DFT (PBEsol) predicts that triclinic In₂YCsI₄Br₂ (P1) has a lattice constant a of 8.250 Å, a lattice constant b of 8.286 Å, a lattice constant c of 8.654 Å, a density of 4.192 g/cm³, a mean distance to the nearest neighbour of 3.037 Å and a shortest distance from In to its first shell of neighbours of 3.232 Å.

HSE06+D3(BJ) predicts that HfPt2S2Se4 (P3m1) has a theoretical smallest direct gap of 1.521 eV.

DFT-LDA predicts that tetragonal AgCu₂Mo (P4/mmm) (fixed MoPt₂Ag cell) has a density of states within about 0.2 eV of the Fermi level of 0.640 states/eV per atom and a mean Fermi velocity of 4.217 10⁵ m/s.

r2SCAN meta-GGA predicts that orthorhombic Ag₃CuSr₂Te₄ (C222) has a mean electron effective mass of 0.27 m_e.